Computed values

* ordered Zr0.25Ti0.75O2 (C222), strained +1.2% in shear between [100] and [010]: rigid-ion Morse (force field) elastic strain energy 0.328 meV/atom, shear stress 0.713 GPa